Computed values

At the r²SCAN level, AlMoO2(OH)2 [Fdd2] shows a V/N of 8.2 Å³/atom.
At the r²SCAN+D3 level, RbOH·2H2O [I4mm] shows a V/N of 9.5 Å³/atom.
At the r²SCAN+rVV10 level, Br1 F1 [P21] shows a V/N of 20.1 Å³/atom.
At the r²SCAN level, MoSn2 [I4/mcm] shows a V/N of 20.8 Å³/atom.
According to PBE, La2Pd6Cu3Al8 [R-3m] has a V/N of 16.6 Å³/atom.
According to r²SCAN, Ir1 La4 Pt3 [Pmm2] has a V/N of 24.9 Å³/atom.
At the r²SCAN level, La2 Mo5 N7 O2 [P4/mmm] shows a V/N of 12.1 Å³/atom.
At the r²SCAN level, Cu1 Ga1 U1 [P63mc] shows a V/N of 19.2 Å³/atom.
According to r²SCAN, In1 Pt2 Ti2 [P42/mnm] has a V/N of 17.1 Å³/atom.
According to HSE06, HfCuSbO [P4/nmm] has a V/N of 16.1 Å³/atom.
At the r²SCAN+rVV10 level, ordered HfI0.5Br1.5 [Pmn21] shows a V/N of 26.9 Å³/atom.
At the r²SCAN+rVV10 level, Hf2BrCl5 [Amm2] shows a V/N of 26.7 Å³/atom.